Relaxed structures from a DFT study of Al at the Σ7 (321)[-111] symmetric tilt grain boundary in fcc Ir

They can include metastable forms and reference structures, such as a clean host or a free molecule. Learned potentials proposed many of the starting structures, and made any amorphous part.

A periodic cell (AlIr143), relaxed in r2SCAN with the first 24 atoms held:
144
Lattice="8.8796 -4.1531 0 2.2199 8.3061 0 0 0 25.2326" pbc="T T T"
Ir 6.044 -2.515 0.535
Ir 3.824 1.638 0.535
Ir 1.605 5.791 0.535
Ir 3.997 -0.877 0.887
Ir 1.778 3.276 0.887
Ir 8.437 3.276 0.887
Ir 1.645 0.376 1.403
Ir 8.305 0.376 1.403
Ir 6.084 4.529 1.403
Ir 8.294 -2.226 1.959
Ir 6.074 1.927 1.959
Ir 3.854 6.08 1.959
Ir 4.964 -2.226 23.273
Ir 2.744 1.927 23.273
Ir 9.404 1.927 23.273
Ir 4.974 0.376 23.83
Ir 2.755 4.529 23.83
Ir 9.414 4.529 23.83
Ir 7.328 -0.877 24.346
Ir 5.107 3.276 24.346
Ir 2.888 7.429 24.346
Ir 0.495 1.638 24.697
Ir 7.154 1.638 24.697
Ir 4.934 5.791 24.697
Ir 6.108 -0.736 2.471
Ir 3.888 3.416 2.472
Ir 10.547 3.417 2.469
Ir 3.876 0.736 2.975
Ir 1.657 4.888 2.976
Ir 8.316 4.89 2.975
Ir 1.656 2.223 3.471
Ir 8.315 2.224 3.471
Ir 6.096 6.378 3.477
Ir 1.664 -0.44 4
Ir 8.328 -0.435 3.996
Ir 6.106 3.719 4
Ir 8.321 -3.106 4.504
Ir 6.101 1.046 4.505
Ir 3.883 5.197 4.506
Ir 6.109 -1.628 5.043
Ir 3.891 2.526 5.041
Ir 10.547 2.524 5.037
Ir 8.327 4.003 5.549
Ir 3.89 -0.141 5.558
Ir 1.67 4.001 5.555
Ir 1.656 1.34 6.033
Ir 8.316 1.339 6.03
Ir 6.095 5.493 6.04
Ir 8.333 -1.32 6.577
Ir 6.112 2.837 6.585
Ir 3.894 6.995 6.571
Ir 6.107 0.175 7.068
Ir 3.88 4.328 7.073
Ir 10.541 4.324 7.061
Ir 6.099 -2.506 7.573
Ir 3.876 1.644 7.571
Ir 1.663 5.805 7.565
Ir 3.887 -1.029 8.112
Ir 1.675 3.138 8.118
Ir 8.327 3.125 8.111
Ir 1.665 0.464 8.619
Ir 8.307 0.454 8.608
Ir 6.094 4.607 8.629
Ir 8.34 -2.204 9.139
Ir 6.109 1.954 9.15
Ir 3.904 6.107 9.153
Ir 6.12 -0.714 9.636
Ir 10.56 3.428 9.636
Ir 3.885 3.451 9.665
Ir 3.883 0.765 10.146
Ir 1.649 4.923 10.116
Ir 8.325 4.911 10.139
Ir 6.136 6.386 10.648
Ir 8.354 2.243 10.663
Ir 1.709 2.257 10.677
Ir 1.69 -0.353 11.202
Ir 8.353 -0.371 11.21
Ir 6.126 3.791 11.216
Ir 8.216 -3.257 11.715
Ir 5.999 0.884 11.725
Al 3.664 5.008 11.807
Ir 6.169 -1.631 12.074
Ir 3.951 2.525 12.102
Ir 10.615 2.528 12.061
Ir 5.061 6.625 13.098
Ir 9.484 -1.638 13.154
Ir 7.282 2.513 13.151
Ir 2.653 0.853 13.505
Ir 9.353 0.884 13.519
Ir 7.125 5.035 13.522
Ir 5.022 -0.388 14.015
Ir 9.463 3.751 14.027
Ir 2.775 3.677 14.1
Ir 2.799 6.33 14.544
Ir 7.239 -1.946 14.568
Ir 5.023 2.211 14.568
Ir 0.555 0.718 15.083
Ir 7.212 0.724 15.079
Ir 4.986 4.877 15.069
Ir 2.776 -0.759 15.577
Ir 9.435 -0.761 15.602
Ir 7.219 3.404 15.593
Ir 4.996 -2.233 16.091
Ir 2.778 1.899 16.122
Ir 9.437 1.915 16.089
Ir 4.991 0.426 16.609
Ir 2.773 4.581 16.619
Ir 9.432 4.58 16.613
Ir 7.21 -1.056 17.121
Ir 4.997 3.102 17.124
Ir 2.776 7.245 17.115
Ir 0.547 1.62 17.662
Ir 7.206 1.623 17.656
Ir 4.984 5.775 17.656
Ir 2.769 0.141 18.163
Ir 9.429 0.146 18.168
Ir 7.208 4.3 18.166
Ir 9.441 2.811 18.649
Ir 4.999 -1.342 18.651
Ir 2.782 2.814 18.66
Ir 7.205 -2.838 19.195
Ir 4.987 1.316 19.196
Ir 2.765 5.472 19.202
Ir 0.557 -0.174 19.68
Ir 7.216 -0.17 19.681
Ir 4.997 3.983 19.685
Ir 9.437 -1.648 20.19
Ir 7.219 2.506 20.187
Ir 4.999 6.656 20.19
Ir 2.771 1.027 20.723
Ir 9.431 1.03 20.727
Ir 7.211 5.184 20.727
Ir 4.997 -0.45 21.235
Ir 2.777 3.702 21.235
Ir 9.437 3.702 21.234
Ir 7.205 -1.942 21.759
Ir 4.985 2.211 21.76
Ir 2.764 6.365 21.763
Ir 0.546 0.728 22.256
Ir 7.205 0.729 22.257
Ir 4.984 4.881 22.259
Ir 2.778 -0.745 22.758
Ir 9.437 -0.745 22.759
Ir 7.218 3.408 22.759

A periodic cell (AlIr143), relaxed in r2SCAN with the first 24 atoms held:
144
Lattice="8.8796 -4.1531 0 2.2199 8.3061 0 0 0 25.2326" pbc="T T T"
Ir 6.044 -2.515 0.535
Ir 3.824 1.638 0.535
Ir 1.605 5.791 0.535
Ir 3.997 -0.877 0.887
Ir 1.778 3.276 0.887
Ir 8.437 3.276 0.887
Ir 1.645 0.376 1.403
Ir 8.305 0.376 1.403
Ir 6.084 4.529 1.403
Ir 8.294 -2.226 1.959
Ir 6.074 1.927 1.959
Ir 3.854 6.08 1.959
Ir 4.964 -2.226 23.273
Ir 2.744 1.927 23.273
Ir 9.404 1.927 23.273
Ir 4.974 0.376 23.83
Ir 2.755 4.529 23.83
Ir 9.414 4.529 23.83
Ir 7.328 -0.877 24.346
Ir 5.107 3.276 24.346
Ir 2.888 7.429 24.346
Ir 0.495 1.638 24.697
Ir 7.154 1.638 24.697
Ir 4.934 5.791 24.697
Ir 6.106 -0.742 2.473
Ir 3.887 3.41 2.473
Ir 10.547 3.415 2.469
Ir 3.877 0.731 2.977
Ir 1.661 4.891 2.98
Ir 8.319 4.887 2.98
Ir 1.653 2.217 3.476
Ir 8.314 2.218 3.468
Ir 6.094 6.37 3.471
Ir 1.665 -0.44 4.001
Ir 8.333 -0.436 3.982
Ir 6.109 3.707 3.997
Ir 8.319 -3.115 4.508
Ir 6.104 1.033 4.51
Ir 3.889 5.188 4.506
Ir 6.109 -1.641 5.046
Ir 3.889 2.512 5.049
Ir 10.548 2.504 5.036
Ir 8.332 3.993 5.548
Ir 3.89 -0.164 5.555
Ir 1.666 3.987 5.554
Ir 1.647 1.329 6.045
Ir 8.318 1.325 6.039
Ir 6.081 5.474 6.032
Ir 8.329 -1.336 6.59
Ir 6.119 2.824 6.585
Ir 3.891 6.979 6.582
Ir 6.11 0.152 7.071
Ir 3.885 4.317 7.067
Ir 10.543 4.314 7.063
Ir 6.102 -2.522 7.583
Ir 3.879 1.633 7.579
Ir 1.656 5.789 7.574
Ir 3.896 -1.042 8.113
Ir 1.657 3.111 8.112
Ir 8.332 3.132 8.114
Ir 1.655 0.443 8.618
Ir 8.321 0.442 8.621
Ir 6.103 4.598 8.622
Ir 3.893 6.089 9.141
Al 8.328 -2.216 9.151
Ir 6.113 1.936 9.151
Ir 6.128 -0.737 9.646
Ir 3.888 3.42 9.638
Ir 10.55 3.424 9.633
Ir 3.872 0.752 10.143
Ir 8.327 4.896 10.148
Ir 1.654 4.88 10.151
Ir 1.685 2.229 10.664
Ir 8.357 2.228 10.66
Ir 6.138 6.381 10.653
Ir 1.681 -0.373 11.203
Ir 8.348 -0.386 11.214
Ir 6.122 3.775 11.216
Ir 8.243 -3.253 11.718
Ir 5.983 0.868 11.74
Ir 3.766 5.028 11.729
Ir 6.174 -1.643 12.08
Ir 3.954 2.519 12.082
Ir 10.602 2.523 12.075
Ir 7.282 2.511 13.146
Ir 5.059 6.669 13.145
Ir 9.509 -1.631 13.156
Ir 2.668 0.878 13.501
Ir 9.334 0.887 13.51
Ir 7.107 5.029 13.502
Ir 5.02 -0.38 14.017
Ir 2.804 3.775 14.023
Ir 9.459 3.772 14.02
Ir 7.252 -1.928 14.572
Ir 5.029 2.225 14.567
Ir 2.81 6.38 14.569
Ir 0.554 0.741 15.087
Ir 7.216 0.739 15.085
Ir 4.997 4.896 15.086
Ir 2.787 -0.736 15.589
Ir 9.448 -0.735 15.596
Ir 7.225 3.419 15.59
Ir 5.008 -2.219 16.088
Ir 2.788 1.934 16.088
Ir 9.447 1.935 16.085
Ir 4.996 0.444 16.611
Ir 2.776 4.597 16.614
Ir 9.434 4.597 16.613
Ir 7.22 -1.038 17.12
Ir 5.001 3.114 17.118
Ir 2.781 7.267 17.119
Ir 0.552 1.638 17.659
Ir 7.212 1.637 17.658
Ir 4.993 5.79 17.658
Ir 2.773 0.158 18.164
Ir 9.434 0.161 18.166
Ir 7.214 4.311 18.165
Ir 2.787 2.824 18.649
Ir 9.446 2.825 18.648
Ir 5.006 -1.329 18.65
Ir 7.209 -2.826 19.197
Ir 4.989 1.327 19.196
Ir 2.769 5.481 19.197
Ir 0.56 -0.16 19.681
Ir 7.221 -0.159 19.681
Ir 5.001 3.993 19.681
Ir 9.442 -1.639 20.189
Ir 7.222 2.515 20.188
Ir 5.002 6.667 20.188
Ir 2.774 1.037 20.725
Ir 9.434 1.038 20.726
Ir 7.215 5.19 20.727
Ir 4.999 -0.444 21.233
Ir 2.779 3.708 21.233
Ir 9.439 3.709 21.234
Ir 7.207 -1.935 21.759
Ir 4.987 2.217 21.76
Ir 2.767 6.37 21.76
Ir 0.548 0.733 22.256
Ir 7.208 0.733 22.256
Ir 4.987 4.886 22.256
Ir 2.779 -0.742 22.759
Ir 9.438 -0.742 22.759
Ir 7.219 3.412 22.76

A periodic cell (AlIr143), relaxed in r2SCAN with the first 24 atoms held:
144
Lattice="8.8796 -4.1531 0 2.2199 8.3061 0 0 0 25.2326" pbc="T T T"
Ir 6.044 -2.515 0.535
Ir 3.824 1.638 0.535
Ir 1.605 5.791 0.535
Ir 3.997 -0.877 0.887
Ir 1.778 3.276 0.887
Ir 8.437 3.276 0.887
Ir 1.645 0.376 1.403
Ir 8.305 0.376 1.403
Ir 6.084 4.529 1.403
Ir 8.294 -2.226 1.959
Ir 6.074 1.927 1.959
Ir 3.854 6.08 1.959
Ir 4.964 -2.226 23.273
Ir 2.744 1.927 23.273
Ir 9.404 1.927 23.273
Ir 4.974 0.376 23.83
Ir 2.755 4.529 23.83
Ir 9.414 4.529 23.83
Ir 7.328 -0.877 24.346
Ir 5.107 3.276 24.346
Ir 2.888 7.429 24.346
Ir 0.495 1.638 24.697
Ir 7.154 1.638 24.697
Ir 4.934 5.791 24.697
Ir 6.106 -0.744 2.475
Ir 3.887 3.411 2.474
Ir 10.547 3.411 2.476
Ir 3.874 0.73 2.977
Ir 1.656 4.885 2.977
Ir 8.317 4.884 2.978
Ir 1.654 2.214 3.475
Ir 8.312 2.214 3.475
Ir 6.092 6.369 3.475
Ir 1.666 -0.443 4.002
Ir 8.325 -0.445 3.997
Ir 6.106 3.709 4
Ir 8.319 -3.123 4.519
Ir 6.099 1.034 4.506
Ir 3.879 5.188 4.508
Ir 6.106 -1.641 5.046
Ir 3.884 2.511 5.045
Ir 10.546 2.509 5.046
Ir 1.664 3.989 5.549
Ir 3.882 -0.163 5.555
Ir 8.323 3.986 5.553
Ir 1.656 1.334 6.05
Ir 8.312 1.323 6.042
Ir 6.09 5.477 6.037
Ir 8.327 -1.332 6.577
Ir 6.11 2.82 6.58
Ir 3.887 6.973 6.588
Ir 6.097 0.151 7.065
Ir 3.875 4.309 7.07
Ir 10.538 4.306 7.063
Ir 6.094 -2.528 7.577
Ir 3.884 1.635 7.581
Ir 1.651 5.781 7.582
Ir 3.881 -1.047 8.115
Ir 1.664 3.109 8.116
Ir 8.319 3.1 8.13
Ir 1.658 0.432 8.626
Ir 8.321 0.44 8.622
Ir 6.098 4.588 8.62
Ir 8.326 -2.234 9.134
Ir 6.096 1.921 9.135
Ir 3.87 6.079 9.152
Ir 6.108 -0.743 9.64
Ir 3.878 3.425 9.652
Ir 10.528 3.413 9.651
Ir 3.886 0.748 10.145
Ir 8.331 4.874 10.149
Ir 1.653 4.899 10.159
Ir 1.676 2.206 10.672
Ir 8.332 2.19 10.707
Ir 6.121 6.365 10.667
Ir 1.708 -0.403 11.204
Ir 8.334 -0.415 11.198
Ir 6.132 3.766 11.215
Ir 8.228 -3.239 11.695
Ir 5.991 0.877 11.734
Ir 3.786 5.061 11.731
Ir 6.152 -1.642 12.08
Ir 3.943 2.523 12.081
Al 1.822 6.74 12.127
Ir 9.514 -1.626 13.155
Ir 7.275 2.539 13.161
Ir 5.077 6.681 13.163
Ir 9.329 0.928 13.399
Ir 2.669 0.879 13.505
Ir 7.115 5.044 13.526
Ir 5.029 -0.366 14.025
Ir 2.8 3.78 14.024
Ir 9.475 3.776 13.997
Ir 7.259 -1.919 14.556
Ir 5.029 2.24 14.569
Ir 2.831 6.378 14.584
Ir 0.552 0.748 15.079
Ir 7.225 0.757 15.085
Ir 5 4.902 15.097
Ir 2.791 -0.722 15.598
Ir 9.447 -0.708 15.569
Ir 7.228 3.423 15.602
Ir 5.013 -2.212 16.09
Ir 2.791 1.947 16.086
Ir 9.462 1.943 16.067
Ir 5.006 0.455 16.61
Ir 2.775 4.596 16.619
Ir 9.439 4.604 16.608
Ir 7.224 -1.028 17.112
Ir 5.004 3.121 17.125
Ir 2.783 7.277 17.121
Ir 0.557 1.651 17.647
Ir 7.22 1.643 17.658
Ir 4.995 5.797 17.661
Ir 2.781 0.168 18.164
Ir 9.435 0.167 18.163
Ir 7.217 4.319 18.168
Ir 5.01 -1.321 18.649
Ir 2.788 2.831 18.649
Ir 9.449 2.829 18.642
Ir 7.211 -2.82 19.189
Ir 4.992 1.333 19.199
Ir 2.771 5.488 19.197
Ir 0.562 -0.151 19.675
Ir 7.224 -0.156 19.68
Ir 5.003 3.998 19.683
Ir 9.444 -1.634 20.186
Ir 7.225 2.518 20.188
Ir 5.005 6.674 20.189
Ir 2.777 1.042 20.725
Ir 9.437 1.042 20.725
Ir 7.217 5.195 20.725
Ir 5 -0.441 21.235
Ir 2.78 3.712 21.233
Ir 9.441 3.712 21.23
Ir 7.208 -1.934 21.757
Ir 4.989 2.22 21.761
Ir 2.769 6.375 21.759
Ir 0.549 0.736 22.255
Ir 7.209 0.735 22.255
Ir 4.989 4.889 22.255
Ir 2.78 -0.739 22.76
Ir 9.439 -0.741 22.758
Ir 7.221 3.413 22.759

A periodic cell (AlIr143), relaxed in r2SCAN with the first 24 atoms held:
144
Lattice="8.8796 -4.1531 0 2.2199 8.3061 0 0 0 25.2326" pbc="T T T"
Ir 6.044 -2.515 0.535
Ir 3.824 1.638 0.535
Ir 1.605 5.791 0.535
Ir 3.997 -0.877 0.887
Ir 1.778 3.276 0.887
Ir 8.437 3.276 0.887
Ir 1.645 0.376 1.403
Ir 8.305 0.376 1.403
Ir 6.084 4.529 1.403
Ir 8.294 -2.226 1.959
Ir 6.074 1.927 1.959
Ir 3.854 6.08 1.959
Ir 4.964 -2.226 23.273
Ir 2.744 1.927 23.273
Ir 9.404 1.927 23.273
Ir 4.974 0.376 23.83
Ir 2.755 4.529 23.83
Ir 9.414 4.529 23.83
Ir 7.328 -0.877 24.346
Ir 5.107 3.276 24.346
Ir 2.888 7.429 24.346
Ir 0.495 1.638 24.697
Ir 7.154 1.638 24.697
Ir 4.934 5.791 24.697
Ir 6.11 -0.741 2.472
Ir 3.891 3.415 2.473
Ir 10.549 3.413 2.471
Ir 3.878 0.736 2.977
Ir 1.659 4.882 2.98
Ir 8.32 4.885 2.976
Ir 1.657 2.217 3.47
Ir 8.318 2.216 3.472
Ir 6.098 6.371 3.47
Ir 1.672 -0.44 3.996
Ir 8.329 -0.445 3.998
Ir 6.112 3.709 3.997
Ir 8.329 -3.116 4.509
Ir 6.105 1.036 4.506
Ir 3.89 5.197 4.512
Ir 6.116 -1.638 5.041
Ir 3.895 2.516 5.046
Ir 10.556 2.518 5.041
Ir 3.891 -0.159 5.55
Ir 1.676 3.998 5.536
Ir 8.336 3.988 5.546
Ir 1.661 1.329 6.04
Ir 8.322 1.324 6.036
Ir 6.112 5.481 6.033
Ir 8.344 -1.332 6.585
Ir 6.12 2.823 6.585
Ir 3.901 6.966 6.57
Ir 6.111 0.156 7.068
Ir 3.886 4.308 7.068
Ir 10.553 4.316 7.068
Ir 6.094 -2.528 7.568
Ir 3.881 1.638 7.581
Ir 1.672 5.786 7.574
Ir 3.897 -1.036 8.112
Ir 1.684 3.106 8.112
Ir 8.344 3.116 8.11
Ir 1.68 0.449 8.623
Ir 8.343 0.432 8.623
Ir 6.116 4.603 8.616
Ir 6.128 1.933 9.148
Ir 3.901 6.088 9.143
Ir 8.351 -2.222 9.158
Ir 6.139 -0.741 9.637
Ir 3.916 3.423 9.637
Ir 10.573 3.434 9.642
Ir 3.907 0.744 10.123
Ir 1.668 4.896 10.129
Ir 8.328 4.894 10.145
Al 1.676 2.212 10.741
Ir 8.363 2.224 10.66
Ir 6.138 6.387 10.652
Ir 1.677 -0.373 11.188
Ir 8.376 -0.378 11.213
Ir 6.134 3.778 11.207
Ir 8.196 -3.292 11.744
Ir 6 0.872 11.724
Ir 3.755 4.995 11.735
Ir 6.168 -1.641 12.078
Ir 3.952 2.503 12.085
Ir 10.612 2.509 12.089
Ir 7.268 2.515 13.149
Ir 5.046 6.663 13.138
Ir 9.468 -1.639 13.166
Ir 2.63 0.87 13.475
Ir 9.31 0.874 13.507
Ir 7.096 5.03 13.498
Ir 5.004 -0.371 14.009
Ir 2.786 3.774 14.021
Ir 9.45 3.77 14.03
Ir 7.219 -1.933 14.585
Ir 5.022 2.224 14.585
Ir 2.8 6.379 14.574
Ir 0.541 0.741 15.092
Ir 7.202 0.739 15.088
Ir 4.983 4.893 15.084
Ir 2.774 -0.729 15.581
Ir 9.437 -0.732 15.598
Ir 7.218 3.422 15.589
Ir 4.992 -2.216 16.089
Ir 2.777 1.936 16.085
Ir 9.436 1.935 16.093
Ir 4.984 0.445 16.613
Ir 2.767 4.597 16.614
Ir 9.424 4.596 16.621
Ir 7.208 -1.037 17.124
Ir 4.992 3.117 17.122
Ir 2.771 7.265 17.126
Ir 0.544 1.637 17.66
Ir 7.204 1.638 17.66
Ir 4.984 5.792 17.656
Ir 2.764 0.159 18.164
Ir 9.425 0.159 18.167
Ir 7.204 4.313 18.167
Ir 4.997 -1.327 18.651
Ir 2.779 2.825 18.651
Ir 9.438 2.825 18.655
Ir 7.2 -2.825 19.199
Ir 4.981 1.328 19.196
Ir 2.761 5.481 19.2
Ir 0.555 -0.16 19.683
Ir 7.215 -0.159 19.684
Ir 4.994 3.995 19.681
Ir 9.437 -1.638 20.19
Ir 7.217 2.516 20.189
Ir 4.997 6.668 20.188
Ir 2.77 1.037 20.726
Ir 9.428 1.036 20.729
Ir 7.209 5.191 20.728
Ir 4.995 -0.444 21.234
Ir 2.776 3.709 21.233
Ir 9.435 3.709 21.235
Ir 7.204 -1.935 21.76
Ir 4.984 2.218 21.759
Ir 2.764 6.371 21.761
Ir 0.545 0.732 22.257
Ir 7.204 0.733 22.258
Ir 4.984 4.886 22.257
Ir 2.777 -0.742 22.759
Ir 9.437 -0.741 22.761
Ir 7.217 3.412 22.76

A periodic cell (AlIr143), relaxed in r2SCAN with the first 24 atoms held:
144
Lattice="8.8796 -4.1531 0 2.2199 8.3061 0 0 0 25.2326" pbc="T T T"
Ir 6.044 -2.515 0.535
Ir 3.824 1.638 0.535
Ir 1.605 5.791 0.535
Ir 3.997 -0.877 0.887
Ir 1.778 3.276 0.887
Ir 8.437 3.276 0.887
Ir 1.645 0.376 1.403
Ir 8.305 0.376 1.403
Ir 6.084 4.529 1.403
Ir 8.294 -2.226 1.959
Ir 6.074 1.927 1.959
Ir 3.854 6.08 1.959
Ir 4.964 -2.226 23.273
Ir 2.744 1.927 23.273
Ir 9.404 1.927 23.273
Ir 4.974 0.376 23.83
Ir 2.755 4.529 23.83
Ir 9.414 4.529 23.83
Ir 7.328 -0.877 24.346
Ir 5.107 3.276 24.346
Ir 2.888 7.429 24.346
Ir 0.495 1.638 24.697
Ir 7.154 1.638 24.697
Ir 4.934 5.791 24.697
Ir 6.109 -0.743 2.473
Ir 3.888 3.412 2.472
Ir 10.549 3.411 2.471
Ir 3.879 0.733 2.977
Ir 1.658 4.885 2.978
Ir 8.317 4.883 2.977
Ir 1.656 2.217 3.472
Ir 8.316 2.213 3.474
Ir 6.096 6.369 3.472
Ir 1.668 -0.445 3.997
Ir 8.328 -0.445 3.996
Ir 6.107 3.709 3.995
Ir 8.324 -3.116 4.5
Ir 6.1 1.034 4.504
Ir 3.883 5.188 4.506
Ir 6.112 -1.641 5.046
Ir 3.892 2.513 5.044
Ir 10.554 2.517 5.046
Ir 3.89 -0.163 5.546
Ir 8.328 3.988 5.547
Ir 1.669 3.99 5.552
Ir 1.656 1.326 6.034
Ir 8.321 1.328 6.018
Ir 6.099 5.473 6.033
Ir 8.336 -1.336 6.584
Ir 6.119 2.816 6.584
Ir 3.903 6.974 6.583
Ir 6.108 0.157 7.065
Ir 3.888 4.307 7.069
Ir 10.543 4.297 7.057
Ir 6.109 -2.522 7.568
Ir 3.88 1.63 7.573
Ir 1.666 5.786 7.573
Ir 3.877 -1.052 8.108
Ir 1.665 3.11 8.119
Ir 8.335 3.102 8.116
Ir 1.664 0.443 8.619
Ir 8.319 0.434 8.612
Ir 6.113 4.591 8.622
Ir 8.337 -2.221 9.146
Ir 6.12 1.922 9.142
Ir 3.907 6.088 9.145
Ir 6.103 -0.752 9.616
Ir 3.897 3.412 9.644
Ir 10.552 3.407 9.64
Ir 3.888 0.736 10.139
Ir 1.672 4.89 10.129
Ir 8.336 4.905 10.144
Ir 1.687 2.232 10.671
Ir 8.339 2.19 10.692
Ir 6.146 6.379 10.674
Ir 1.696 -0.38 11.206
Al 8.394 -0.381 11.179
Ir 6.138 3.766 11.216
Ir 8.227 -3.279 11.727
Ir 6.017 0.904 11.697
Ir 3.772 5.02 11.737
Ir 6.219 -1.621 12.064
Ir 3.963 2.516 12.086
Ir 10.619 2.516 12.067
Ir 9.469 -1.571 13.126
Ir 5.059 6.669 13.149
Ir 7.287 2.518 13.164
Ir 2.657 0.886 13.49
Ir 7.127 5.053 13.513
Ir 9.385 0.977 13.617
Ir 5.025 -0.373 14
Ir 2.794 3.767 14.02
Ir 9.466 3.775 14.013
Ir 7.237 -1.913 14.578
Ir 5.028 2.229 14.576
Ir 2.804 6.385 14.567
Ir 0.548 0.749 15.085
Ir 7.213 0.748 15.095
Ir 4.996 4.902 15.09
Ir 2.782 -0.723 15.585
Ir 9.438 -0.734 15.595
Ir 7.216 3.429 15.598
Ir 5 -2.211 16.091
Ir 2.779 1.937 16.085
Ir 9.439 1.941 16.128
Ir 4.992 0.45 16.617
Ir 2.777 4.596 16.615
Ir 9.431 4.607 16.613
Ir 7.216 -1.035 17.123
Ir 4.996 3.118 17.121
Ir 2.779 7.278 17.116
Ir 0.549 1.639 17.663
Ir 7.208 1.643 17.665
Ir 4.988 5.797 17.658
Ir 2.77 0.163 18.165
Ir 9.43 0.162 18.177
Ir 7.208 4.32 18.169
Ir 5.003 -1.325 18.652
Ir 2.783 2.827 18.651
Ir 9.443 2.83 18.653
Ir 7.206 -2.824 19.198
Ir 4.986 1.33 19.197
Ir 2.768 5.487 19.195
Ir 0.557 -0.159 19.685
Ir 7.216 -0.157 19.687
Ir 4.997 3.998 19.682
Ir 9.439 -1.636 20.191
Ir 7.221 2.52 20.19
Ir 5 6.671 20.19
Ir 2.772 1.04 20.727
Ir 9.433 1.04 20.729
Ir 7.212 5.193 20.728
Ir 4.997 -0.441 21.236
Ir 2.778 3.711 21.234
Ir 9.437 3.713 21.24
Ir 7.205 -1.934 21.761
Ir 4.986 2.219 21.759
Ir 2.766 6.373 21.761
Ir 0.548 0.734 22.257
Ir 7.207 0.735 22.258
Ir 4.986 4.887 22.257
Ir 2.779 -0.74 22.761
Ir 9.438 -0.742 22.76
Ir 7.218 3.413 22.761

A periodic cell (AlIr143), relaxed in r2SCAN with the first 24 atoms held:
144
Lattice="8.8796 -4.1531 0 2.2199 8.3061 0 0 0 25.2326" pbc="T T T"
Ir 6.044 -2.515 0.535
Ir 3.824 1.638 0.535
Ir 1.605 5.791 0.535
Ir 3.997 -0.877 0.887
Ir 1.778 3.276 0.887
Ir 8.437 3.276 0.887
Ir 1.645 0.376 1.403
Ir 8.305 0.376 1.403
Ir 6.084 4.529 1.403
Ir 8.294 -2.226 1.959
Ir 6.074 1.927 1.959
Ir 3.854 6.08 1.959
Ir 4.964 -2.226 23.273
Ir 2.744 1.927 23.273
Ir 9.404 1.927 23.273
Ir 4.974 0.376 23.83
Ir 2.755 4.529 23.83
Ir 9.414 4.529 23.83
Ir 7.328 -0.877 24.346
Ir 5.107 3.276 24.346
Ir 2.888 7.429 24.346
Ir 0.495 1.638 24.697
Ir 7.154 1.638 24.697
Ir 4.934 5.791 24.697
Ir 6.108 -0.74 2.471
Ir 3.888 3.413 2.474
Ir 10.547 3.41 2.481
Ir 3.876 0.731 2.976
Ir 1.656 4.883 2.975
Ir 8.313 4.887 2.977
Ir 1.655 2.218 3.469
Ir 8.311 2.217 3.47
Ir 6.095 6.37 3.475
Ir 1.673 -0.436 4.003
Ir 8.329 -0.442 4.001
Ir 6.107 3.709 4
Ir 8.321 -3.113 4.504
Ir 6.1 1.038 4.504
Ir 3.881 5.19 4.509
Ir 6.111 -1.641 5.042
Ir 3.888 2.517 5.047
Ir 10.552 2.521 5.023
Ir 3.898 -0.159 5.555
Ir 1.666 3.994 5.555
Ir 8.329 3.987 5.553
Ir 1.653 1.322 6.034
Ir 8.315 1.326 6.038
Ir 6.094 5.477 6.039
Ir 8.338 -1.329 6.577
Ir 6.114 2.819 6.589
Ir 3.894 6.974 6.586
Ir 6.093 0.149 7.067
Ir 3.875 4.311 7.072
Ir 10.544 4.308 7.069
Ir 6.102 -2.519 7.576
Ir 3.875 1.635 7.575
Ir 1.66 5.79 7.574
Ir 3.894 -1.036 8.11
Ir 1.671 3.133 8.125
Ir 8.335 3.105 8.117
Ir 1.662 0.442 8.618
Ir 8.324 0.446 8.623
Ir 6.103 4.589 8.625
Ir 8.337 -2.207 9.143
Ir 3.887 6.077 9.129
Ir 6.117 1.929 9.151
Ir 6.117 -0.73 9.646
Ir 3.894 3.415 9.648
Ir 10.553 3.399 9.64
Ir 3.879 0.742 10.142
Ir 8.323 4.889 10.141
Al 1.648 4.867 10.172
Ir 1.676 2.216 10.67
Ir 8.354 2.222 10.666
Ir 6.132 6.369 10.663
Ir 1.688 -0.409 11.201
Ir 8.356 -0.395 11.205
Ir 6.124 3.772 11.212
Ir 8.213 -3.276 11.72
Ir 5.988 0.868 11.732
Ir 3.755 5.05 11.716
Ir 6.173 -1.649 12.082
Ir 3.943 2.524 12.081
Ir 10.616 2.516 12.084
Ir 7.281 2.515 13.148
Ir 9.503 -1.647 13.154
Ir 5.064 6.668 13.151
Ir 2.662 0.871 13.498
Ir 9.321 0.87 13.486
Ir 7.104 5.033 13.503
Ir 5.021 -0.377 14.021
Ir 2.795 3.777 14.021
Ir 9.451 3.771 14.024
Ir 7.249 -1.929 14.573
Ir 5.028 2.226 14.568
Ir 2.815 6.377 14.574
Ir 0.551 0.736 15.084
Ir 7.214 0.741 15.085
Ir 4.992 4.894 15.088
Ir 2.785 -0.732 15.591
Ir 9.443 -0.728 15.588
Ir 7.223 3.422 15.589
Ir 5.006 -2.218 16.089
Ir 2.786 1.934 16.086
Ir 9.447 1.934 16.084
Ir 4.994 0.444 16.613
Ir 2.773 4.592 16.614
Ir 9.434 4.597 16.614
Ir 7.219 -1.037 17.12
Ir 5 3.115 17.118
Ir 2.778 7.267 17.121
Ir 0.551 1.638 17.657
Ir 7.211 1.637 17.658
Ir 4.99 5.791 17.66
Ir 2.773 0.158 18.164
Ir 9.432 0.159 18.167
Ir 7.212 4.311 18.165
Ir 5.005 -1.328 18.649
Ir 2.784 2.824 18.649
Ir 9.445 2.824 18.649
Ir 7.207 -2.825 19.196
Ir 4.987 1.328 19.197
Ir 2.767 5.481 19.197
Ir 0.56 -0.159 19.681
Ir 7.219 -0.16 19.681
Ir 4.999 3.993 19.682
Ir 9.441 -1.639 20.188
Ir 7.221 2.515 20.188
Ir 5.002 6.668 20.189
Ir 2.774 1.037 20.726
Ir 9.433 1.037 20.726
Ir 7.214 5.191 20.725
Ir 4.998 -0.444 21.233
Ir 2.778 3.709 21.233
Ir 9.438 3.709 21.233
Ir 7.206 -1.935 21.76
Ir 4.986 2.217 21.759
Ir 2.766 6.37 21.761
Ir 0.547 0.733 22.256
Ir 7.207 0.733 22.256
Ir 4.987 4.886 22.256
Ir 2.778 -0.742 22.76
Ir 9.438 -0.742 22.759
Ir 7.218 3.412 22.759
